Computed values

1. hexagonal MgNb2B6 [No. 191]: PBEsol density of states N(E) averaged over approximately EF ± 0.2 eV 0.160 states/eV per atom, G_Hill 236.3 GPa, aggregate Young's modulus Y (VRH) 541.1 GPa, second-order elastic constant C11 609.5 GPa, second-order elastic constant C12 79.16 GPa, second-order elastic constant C13 114.0 GPa
2. tetragonal Ba4Sr2ZrO8 [No. 139]: r2SCAN max. Γ phonon freq. (computed cell) 554.6 cm^-1, energy relative to the composition-weighted average of Sr6ZrO8 and Ba6ZrO8 in their Fm-3m forms 32.52 meV/atom
3. tetragonal Rb2MoCl4Br2 [No. 139], in the unit cell of Cs2MoCl4Br2: r2SCAN+SOC total magnetic moment per atom 0.22 μB per atom
4. tetragonal Mn2FeZn [No. 123]: PBEsol+DMFT calculated band-gap energy 0.00 eV